Computed values

alpha-aluminum oxide (R-3c), Ge at the Al position complexed with a missing O atom, net magnetization 0 μB (q = +3), 1 μB (q = +2), metastable geometry for q = +3 by HSE06 (remark: one charge is never the lowest (negative U); the pair isn't bound at some charges; the carrier moves to other atoms on the way, and a lower barrier may exist; such barriers missed their lab check, and real ones can be far lower) → Marcus capture barrier (electron capture at charge +3) 2.46 eV
zinc-blende GaP (F-43m), P on Ga's site, net spin 0 μB at charge +2 and 1 μB at charge +1 by HSE06 (remark: other motions may carry the capture; such barriers missed their lab check, and real ones can be far lower) → Marcus capture barrier (electron capture at charge +2) 0.35 eV
diamond-cubic germanium (Fd-3m), As substitutional complexed with a C substitutional, μ_tot(q = 0) = 1 μB, μ_tot(q = -1) = 0 μB by HSE06 (remark: the pair isn't bound at some charges; such barriers missed their lab check, and real ones can be far lower) → Marcus capture barrier (electron capture at charge 0) 0.01 eV, Marcus capture barrier (hole capture at charge -1) 0.43 eV
tetragonal STO, missing Ti atom, net magnetization 1 μB (q = -1), 0 μB (q = -2), metastable geometry for q = -2 by r2SCAN (remark: one charge is never the lowest (negative U); depends on the cell's size; may include a distortion of the host itself; from an extrapolated curve; such barriers missed their lab check, and real ones can be far lower) → Marcus capture barrier (electron capture at charge -1) 0.00 eV, classical capture barrier from the configuration-coordinate curves (hole capture at charge -2) 0.00 eV, Marcus capture barrier (hole capture at charge -2) 0.01 eV
B4 zinc oxide, Ir at the Zn position, μ_tot(q = +3) = 0 μB, μ_tot(q = +2) = 1 μB by DD-r2SCAN (remark: such barriers missed their lab check, and real ones can be far lower) → Marcus capture barrier (electron capture at charge +3) 0.28 eV, classical capture barrier from the configuration-coordinate curves (hole capture at charge +2) 0.00 eV, Marcus capture barrier (hole capture at charge +2) 0.01 eV
4H-silicon carbide (P63mc), Be at the Si position complexed with Ti at the Si position, at the h site of Si and the k site of Si, spin moment 2 μB in charge state 0 and 1 μB in charge state -1 by HSE06 (remark: the spin is unsure; the carrier changes its orbital on the way; such barriers missed their lab check, and real ones can be far lower) → Marcus capture barrier (hole capture at charge -1) 0.00 eV
monoclinic zirconium dioxide, N at the O position, O site with 3 Zr ligands, mean bond length 2.09 Å, net spin moment 1 μB when the charge is 0 and 0 μB when it is -1, metastable geometry at charge -1 by r2SCAN (remark: one charge is never the lowest (negative U); the host also self-traps holes; such barriers missed their lab check, and real ones can be far lower) → Marcus capture barrier (hole capture at charge -1) 0.02 eV
monoclinic hafnia (P21/c), missing Hf atom complexed with a missing O atom, O site, CN = 3 (Hf), d_avg = 2.08 Å, M = 1 μB (q = +1), 0 μB (q = 0) by DD-r2SCAN (remark: such barriers missed their lab check, and real ones can be far lower) → Marcus capture barrier (electron capture at charge +1) 1.45 eV
wurtzite gallium nitride (P63mc), Mg at the Ga position complexed with a missing Ga atom, μ_tot(q = -1) = 3 μB, μ_tot(q = -2) = 2 μB by HSE06 (remark: the spin is unsure; the pair isn't bound at some charges; such barriers missed their lab check, and real ones can be far lower) → Marcus capture barrier (electron capture at charge -1) 0.54 eV
zinc-blende gallium antimonide (F-43m), missing Ga atom, μ_tot(q = -1) = 2 μB, μ_tot(q = -2) = 1 μB by DD-r2SCAN (remark: the spin is unsure; depends on the cell's size; such barriers missed their lab check, and real ones can be far lower) → Marcus capture barrier (electron capture at charge -1) 0.49 eV, Marcus capture barrier (hole capture at charge -2) 0.29 eV
bixbyite indium(III) oxide, Sn at the In position complexed with a missing O atom, In site, CN = 6 (O), d_avg = 2.19 Å, M = 0 μB (q = +3), 1 μB (q = +2) by r2SCAN (remark: one charge is never the lowest (negative U); the pair isn't bound at some charges; the host also self-traps holes; from an extrapolated curve; such barriers missed their lab check, and real ones can be far lower) → Marcus capture barrier (hole capture at charge +2) 0.54 eV
wurtzite aluminum nitride (P63mc), Ga at the Al position complexed with a missing N atom, μ_tot(q = +1) = 0 μB, μ_tot(q = 0) = 1 μB by HSE06 (remark: such barriers missed their lab check, and real ones can be far lower) → Marcus capture barrier (electron capture at charge +1) 0.13 eV
cubic yttria (Ia-3), Bi at the Y position, Y site with 6 O ligands, mean bond length 2.28 Å, net spin moment 1 μB when the charge is -1 and 0 μB when it is -2, metastable geometry at charge -1 by r2SCAN (remark: one charge is never the lowest (negative U); the host also self-traps holes; such barriers missed their lab check, and real ones can be far lower) → Marcus capture barrier (hole capture at charge -2) 1.57 eV
rutile tin dioxide (P42/mnm), Ni at the Sn position, μ_tot(q = +1) = 1 μB, μ_tot(q = 0) = 0 μB by HSE06 (remark: from an extrapolated curve; such barriers missed their lab check, and real ones can be far lower) → Marcus capture barrier (electron capture at charge +1) 0.57 eV, Marcus capture barrier (hole capture at charge 0) 0.10 eV
alpha-quartz silica, S at the O position complexed with a H interstitial, net magnetization 1 μB (q = 0), 0 μB (q = -1), metastable geometry for q = 0 by DD-r2SCAN (remark: one charge is never the lowest (negative U); one vibration describes it poorly; such barriers missed their lab check, and real ones can be far lower) → Marcus capture barrier (electron capture at charge 0) 1.93 eV
c-silicon, Au substitutional complexed with a C interstitial, μ_tot(q = 0) = 1 μB, μ_tot(q = -1) = 0 μB by r2SCAN (remark: the spin is unsure; the same atoms are lower as another defect; may be a broken-symmetry spin state; other motions may carry the capture; such barriers missed their lab check, and real ones can be far lower) → Marcus capture barrier (hole capture at charge -1) 0.48 eV
cubic scandia, N at the O position, μ_tot(q = +1) = 0 μB, μ_tot(q = 0) = 1 μB by DD-r2SCAN (remark: a lower electronic state was found; the carrier changes its orbital on the way; one vibration describes it poorly; such barriers missed their lab check, and real ones can be far lower) → Marcus capture barrier (electron capture at charge +1) 0.14 eV, classical capture barrier from the configuration-coordinate curves (hole capture at charge 0) 0.02 eV, Marcus capture barrier (hole capture at charge 0) 0.10 eV
BN (F-43m), Ti on B's site, net spin 0 μB at charge +1 and 1 μB at charge 0 by r2SCAN (remark: such barriers missed their lab check, and real ones can be far lower) → Marcus capture barrier (electron capture at charge +1) 1.27 eV
sinoite (disilicon dinitride oxide), Cu at the Si position, μ_tot(q = -1) = 2 μB, μ_tot(q = -2) = 1 μB by r2SCAN (remark: such barriers missed their lab check, and real ones can be far lower) → Marcus capture barrier (hole capture at charge -2) 1.22 eV
anatase titanium dioxide (I41/amd), N at the O position, μ_tot(q = +5) = 0 μB, μ_tot(q = +4) = 1 μB by r2SCAN (remark: it has rearranged away from the named sites; one charge is never the lowest (negative U); the host also self-traps holes; from an extrapolated curve; such barriers missed their lab check, and real ones can be far lower) → Marcus capture barrier (hole capture at charge +4) 0.00 eV
zircon (ZrSiO4), missing Zr atom, μ_tot(q = +1) = 1 μB, μ_tot(q = 0) = 0 μB by HSE06 (remark: the carrier changes its orbital on the way; such barriers missed their lab check, and real ones can be far lower) → Marcus capture barrier (hole capture at charge 0) 0.01 eV
InGaZnO4 (IGZO) (P2/m), W at the In position complexed with the O self-interstitial, ordered-cation cell, In site, coordination number 6 (O), d_avg = 2.19 Å, M = 1 μB (q = +2), M = 0 μB (q = +1), metastable at q = +2 by HSE06 (remark: one charge is never the lowest (negative U); from an extrapolated curve; such barriers missed their lab check, and real ones can be far lower) → Marcus capture barrier (electron capture at charge +2) 0.17 eV, Marcus capture barrier (hole capture at charge +1) 0.16 eV
ZB gallium arsenide, Sn at the Ga position complexed with a missing As atom, net magnetization 1 μB (q = +1), 0 μB (q = 0), metastable geometry for q = +1 by HISS (remark: one charge is never the lowest (negative U); one vibration describes it poorly; other motions may carry the capture; such barriers missed their lab check, and real ones can be far lower) → Marcus capture barrier (electron capture at charge +1) 0.05 eV
2H-tungsten diselenide (P63/mmc), Ti at the W position, μ_tot(q = 0) = 0 μB, μ_tot(q = -1) = 1 μB by HSE06 (remark: the spin is unsure; such barriers missed their lab check, and real ones can be far lower) → Marcus capture barrier (hole capture at charge -1) 0.27 eV
rutile GeO2 (P42/mnm), N on O's site, net spin 0 μB at charge +5 and 1 μB at charge +4, in a metastable form at charge +5 by HISS (remark: it has rearranged away from the named sites; the same atoms are lower as another defect; an unsure charge correction; such barriers missed their lab check, and real ones can be far lower) → Marcus capture barrier (electron capture at charge +5) 1.01 eV, classical capture barrier from the configuration-coordinate curves (hole capture at charge +4) 0.22 eV, Marcus capture barrier (hole capture at charge +4) 0.21 eV
beta-silicon nitride (P63/m), missing N atom complexed with a H interstitial, N site with 3 Si ligands, mean bond length 1.74 Å, net spin moment 0 μB when the charge is 0 and 1 μB when it is -1, metastable geometry at charge 0 by HISS (remark: one charge is never the lowest (negative U); one vibration describes it poorly; such barriers missed their lab check, and real ones can be far lower) → Marcus capture barrier (electron capture at charge 0) 0.05 eV, Marcus capture barrier (hole capture at charge -1) 1.50 eV
hexagonal La2O3 (P-3m1), C on O's site, net spin 2 μB at charge 0 and 1 μB at charge -1 by r2SCAN (remark: the host also self-traps holes; such barriers missed their lab check, and real ones can be far lower) → Marcus capture barrier (hole capture at charge -1) 0.93 eV
HfZrO4 (Pc), Zn on Hf's site, net spin 1 μB at charge -1 and 0 μB at charge -2 by HISS (remark: one charge is never the lowest (negative U); the host also self-traps holes; such barriers missed their lab check, and real ones can be far lower) → Marcus capture barrier (hole capture at charge -2) 0.00 eV
HfSiO4 (I41/amd), Sb on Hf's site, net spin 0 μB at charge +1 and 1 μB at charge 0 by HSE06 (remark: one charge is never the lowest (negative U); such barriers missed their lab check, and real ones can be far lower) → Marcus capture barrier (electron capture at charge +1) 1.29 eV, classical capture barrier from the configuration-coordinate curves (hole capture at charge 0) 0.98 eV, Marcus capture barrier (hole capture at charge 0) 0.70 eV
β-gallium(III) oxide (C2/m), Ca at the Ga position complexed with a missing O atom, CN(Ga site) = 4 O at 1.84 Å on average, CN(O site) = 3 Ga at 1.91 Å on average, total moment 1 μ_B in the +2 charge state and 0 μ_B in the +1 charge state, using the metastable structure of the +1 charge state by HSE06 (remark: from an extrapolated curve; such barriers missed their lab check, and real ones can be far lower) → Marcus capture barrier (electron capture at charge +2) 1.16 eV